Simulation summary

r²SCAN predicts that a defect pair of a substitutional Sn impurity and a substitutional N impurity in diamond-cubic germanium (net spin 0 μB at charge +1 and 1 μB at charge 0) (remark: depends on the cell's size; such energies were too low in their lab check) has a vertical emission energy for radiative capture of an electron by the defect in charge state +1 of 0.31 eV, a vertical optical ionization energy, electron to the conduction band, initial charge state 0 of 0.37 eV, a classical (Franck-Condon) emission energy for radiative hole capture at charge 0 of 0.08 eV and a vertical valence-band-to-defect transition energy, initial charge +1 of 0.13 eV.

DD-r²SCAN gives Al on Ti's site in anatase TiO2 [I41/amd] (net spin 1 μB at charge 0 and 0 μB at charge -1) (remark: the same atoms are lower as another defect; such values missed their lab check) a vertical emission energy for radiative capture of an electron by the defect in charge state 0 of 1.41 eV.

DD-r²SCAN predicts that a defect pair of an interstitial H atom and a Nb-for-Hf substitution in monoclinic hafnium oxide [No. 14] (net spin 0 μB at charge 0 and 1 μB at charge -1) (remark: the host also self-traps holes; such values missed their lab check) has a classical (Franck-Condon) emission energy for radiative hole capture at charge -1 of 3.69 eV and a vertical valence-band-to-defect transition energy, initial charge 0 of 5.59 eV.

HSE predicts that Zr on Y's site in cubic Y2O3 [Ia-3] (on the Y site with 6 O neighbours at a mean 2.28 Å, net spin 1 μB at charge 0 and 0 μB at charge -1, in a metastable form at charge 0) (remark: the host also self-traps holes; such energies were too low in their lab check) has a classical (Franck-Condon) emission energy for radiative hole capture at charge -1 of 4.09 eV.

HSE gives Ag on Zr's site in monoclinic ZrO2 [P21/c] (net spin 1 μB at charge -2 and 0 μB at charge -3) (remark: such energies were too low in their lab check) a vertical emission energy for radiative capture of an electron by the defect in charge state -2 of 1.26 eV and a vertical optical ionization energy, electron to the conduction band, initial charge state -3 of 3.63 eV.

HSE predicts that a Tc-for-Zn substitution in zincite (zinc oxide) (net spin 2 μB at charge +3 and 1 μB at charge +2) (remark: the spin is unsure; such energies were too low in their lab check) has a vertical emission energy for radiative capture of an electron by the defect in charge state +3 of 0.36 eV, a vertical optical ionization energy, electron to the conduction band, initial charge state +2 of 2.07 eV, a classical (Franck-Condon) emission energy for radiative hole capture at charge +2 of 0.48 eV and a vertical valence-band-to-defect transition energy, initial charge +3 of 2.18 eV.

r²SCAN gives an interstitial Pt atom in alpha-alumina [No. 167] (net spin 0 μB at charge +2 and 1 μB at charge +1) (remark: such energies were too low in their lab check) a vertical emission energy for radiative capture of an electron by the defect in charge state +2 of 2.29 eV, a vertical optical ionization energy, electron to the conduction band, initial charge state +1 of 5.96 eV, a classical (Franck-Condon) emission energy for radiative hole capture at charge +1 of 1.19 eV and a vertical valence-band-to-defect transition energy, initial charge +2 of 4.86 eV.

r²SCAN gives vanadium (V, which isn't a vacancy) on C's site in C [Fd-3m] (net spin 1 μB at charge 0 and 2 μB at charge -1) (remark: such energies were too low in their lab check) a vertical emission energy for radiative capture of an electron by the defect in charge state 0 of 1.80 eV, a vertical optical ionization energy, electron to the conduction band, initial charge state -1 of 1.89 eV, a classical (Franck-Condon) emission energy for radiative hole capture at charge -1 of 2.47 eV and a vertical valence-band-to-defect transition energy, initial charge 0 of 2.56 eV.

HSE gives Hf on Al's site next to a vacancy of N in wurtzite AlN [P63mc] (net spin 1 μB at charge +3 and 0 μB at charge +2) (remark: the pair isn't bound at some charges; such energies were too low in their lab check) a vertical emission energy for radiative capture of an electron by the defect in charge state +3 of 4.05 eV and a vertical valence-band-to-defect transition energy, initial charge +3 of 1.54 eV.

HISS gives a defect pair of the N self-interstitial and a Fe-for-Ga substitution in wurtzite gallium nitride [No. 186] (net spin 4 μB at charge +2 and 3 μB at charge +1) (remark: may be a broken-symmetry spin state; such values missed their lab check) a vertical emission energy for radiative capture of an electron by the defect in charge state +2 of 2.20 eV and a vertical valence-band-to-defect transition energy, initial charge +2 of 1.86 eV.

DD-r²SCAN predicts that a defect pair of an As-site vacancy and a Sn-for-Ga substitution in zincblende gallium arsenide (net spin 1 μB at charge +1 and 0 μB at charge 0, in a metastable form at charge +1) (remark: one charge is never the lowest (negative U); such values missed their lab check) has a vertical emission energy for radiative capture of an electron by the defect in charge state +1 of 0.22 eV, a vertical optical ionization energy, electron to the conduction band, initial charge state 0 of 1.28 eV, a classical (Franck-Condon) emission energy for radiative hole capture at charge 0 of 0.07 eV and a vertical valence-band-to-defect transition energy, initial charge +1 of 1.13 eV.

HSE gives a defect pair of an interstitial H atom and a C-for-O substitution in ordered Hf0.5Zr0.5O2 [No. 7] (on the O site with 2 Hf + 1 Zr neighbours at a mean 2.11 Å, net spin 1 μB at charge +2 and 0 μB at charge +1, in a metastable form at charge +1) (remark: it has rearranged away from the named sites; one charge is never the lowest (negative U); such energies were too low in their lab check) a vertical emission energy for radiative capture of an electron by the defect in charge state +2 of 2.14 eV and a vertical optical ionization energy, electron to the conduction band, initial charge state +1 of 4.35 eV.